DFT results

Rb2Ta2WTeO12 [C2/m] was studied in r2SCAN, where its formation energy per atom equals -2.4 eV per atom.
Within r2SCAN, Ba2Sb2O5 [#11] is found to have a formation energy per atom of -2.3 eV per atom.
Within r2SCAN, K5Mo4AsO16 [P-1] is found to have a formation energy per atom of -2.1 eV per atom.
Within r2SCANh, orthorhombic lanthanum indate [#62] is found to have a formation energy per atom of -2.8 eV per atom.